Calculations on a neutral Se vacancy (site 1 of 2) in a sheet of HBiSe2O6 (relative to the pure elements, supercell of 30 atoms) with r2SCAN+D3(BJ) yield an E_f of 3.48 eV.
With r²SCAN, we obtain for a Ga substitutional on Al (site 6 of 7) in Ti4ZnAl11 (P4mm) (2.27% Ga substitution) a unit cell dimension a of 3.881 angstrom, a c-axis length of 16.44 angstrom, a ⟨d⟩ from the doped site to its 12 NNs of 2.766 angstrom and a relative change in volume per atom of -0.078 %.
Calculations on MoPt3Cu2 (P4/mmm) with vdW-DF (remark: doubtful: it includes the strain energy of another functional's geometry) yield an enthalpy of formation of -0.18 eV per atom.
With r²SCAN, we obtain for a neutral Nb vacancy (site 1 of 5) in Nb14VSn (P4/mmm) (32 atoms/cell) a mean density of states in a window of roughly ±0.4 eV centred on EF of 1.113 states/eV per atom.
With r2SCAN+D3(BJ), we obtain for Cl substituting for F in NaLi2MoF6 (R-3) (1 in 24) a net magnetic moment of the simulation cell (spin only) of 12 μB and a largest atomic spin magnetic moment of 1.976 μB.
Calculations on a 2D sheet of Zr3VTe8 (R-3m) (2 layers thick) with HISS yield a mean density of states in a window of roughly ±0.2 eV centred on EF of 0.168 states/eV per atom, a spin polarization near the Fermi level of 13.52 % and a largest atomic spin magnetic moment of 2.093 μB.
Calculations on a neutral interstitial N atom in La4Si3 (I-43d) (La-rich environment, 28 atoms per supercell) with GGA-PBEsol yield an E_f of -1.19 eV.
Calculations on Cs4Fe2O5 (C2/c) with r²SCAN (remark: not the ground state) yield a unit cell dimension a of 7.429 angstrom, a unit cell dimension b of 18.20 angstrom and a c-axis length of 7.715 angstrom.
With GGA-PBEsol, we obtain for the (100) facet of Mg6AgAl (I4/mmm) (8.9-Å-thick slab) (remark: doubtful) a mean density of states in a window of roughly ±0.2 eV centred on EF of 0.366 states/eV per atom.
With GFN1-xTB (tight binding), we obtain for a Sb substitutional on Nb (site 2 of 2) in Nb3SnS6 (P6_322) (substituted fraction x = 1/12) a mean density of states in a window of roughly ±0.4 eV centred on EF of 0.771 states/eV per atom.
Calculations on a Cd substitutional on Zn (site 4 of 6) in Zn3S2Se (Pm) (substituted fraction x = 1/12) with SCAN+rVV10 yield a calculated widest band gap in the vicinity of the Fermi level of 2.056 eV and a calculated energy gap between occupied and unoccupied states of 2.056 eV.
Calculations on the (0001) facet of Y4Ir2Pd (R-3m) (15.6-Å-thick slab) with rMS-RPBEl yield a mean density of states in a window of roughly ±0.2 eV centred on EF of 0.573 states/eV per atom.
With rev-vdW-DF2, we obtain for a Cs substitutional on Ba in BaGe6 (P2_1/m) (substituted fraction x = 1/4) (remark: doubtful: it includes the strain energy of another functional's geometry) a substitution energy E_sub of 1.29 eV.
Calculations on a neutral As vacancy (site 2 of 2) in Ga6AlP5As2 (Cm) (relative to the pure elements, supercell of 42 atoms) with PET-OMat-S (machine-learned potential) yield an E_f of 2.91 eV.
With MS0, we obtain for a 2D sheet of Mo3S5Te a calculated widest band gap in the vicinity of the Fermi level of 1.739 eV and a calculated energy gap between occupied and unoccupied states of 1.739 eV.
With GGA-PBEsol, we obtain for a neutral Sc vacancy (site 1 of 2) in YSc3Al2N6 (C2/m) (36-atom cell, from the pure elements) an E_f of 9.65 eV.
With r²SCAN, we obtain for a neutral W vacancy in Ta4WRu3 (I4/mmm) (32 atoms/cell) a mean density of states in a window of roughly ±0.4 eV centred on EF of 0.736 states/eV per atom.
Calculations on a Te substitutional on Bi in indium bismuthide (InBi) (P4/nmm) (substituted fraction x = 1/16) with HSE (remark: doubtful: it relaxed to a cell whose proportions differ from the given one's by over 8%) yield a mean density of states in a window of roughly ±0.4 eV centred on EF of 0.240 states/eV per atom.
Calculations on the (110) facet of InAl5 (P4/mmm) (8.3-Å-thick slab) with GGA-PBEsol yield a surface energy per unit area of 0.85 J/m².
Calculations on a Mo substitutional on Ti in orthorhombic perovskite BTO (substituted fraction x = 1/8) with GGA-PBEsol (remark: doubtful) yield a net magnetic moment of the simulation cell (spin only) of 0.444 μB and a largest atomic spin magnetic moment of 0.176 μB.
With HSE, we obtain for a neutral As vacancy in SrAs (Immm) (32-atom cell) (remark: doubtful) a net magnetic moment of the simulation cell (spin only) of 0.500 μB and a largest atomic spin magnetic moment of 0.058 μB.
With GW (G0W0 from PBEsol), we obtain for the (0001) facet of hexagonal LaH3O3 (7.6-Å-thick slab) (remark: doubtful) a calculated direct gap Eg,dir of 6.727 eV.
Calculations on the (010) surface of SrPt2As2 (P21/c) (6.7 Å film) with LDA yield a mean density of states in a window of roughly ±0.4 eV centred on EF of 0.585 states/eV per atom.
With OFR2, we obtain for a neutral Al vacancy (site 1 of 4) in Mg3LaAl8 (P3) (36 atoms/cell) a mean density of states in a window of roughly ±0.4 eV centred on EF of 0.451 states/eV per atom.